Simulation summary

## pristine Ru(0001), surface Ru atom (bonded to H and 9 Ru; level with the adsorbate-free surface's top heavy atom; one of 3 alike) beside the adsorbed product of the step aniline → NHPh* + H* (aniline dissociates at a bond to H), coverage 0.99 per nm²
r2SCAN ΔSCF on r2SCAN+rVV10 geometries results
remark: its lab check passed, but had no case like this; the product may have lower forms
Ru 3d5/2 core-electron binding energy (CEBE) from E_F on a scale anchored to one measured line: 279.68 eV
binding energy offset of the ruthenium 3d5/2 photoemission peak from the substrate's own peak: -0.31 eV
initial-state contribution to the Ru 3d5/2 core-level shift relative to the substrate peak: -0.24 eV
screening component of the substrate-referenced ruthenium 3d5/2 binding-energy shift: -0.07 eV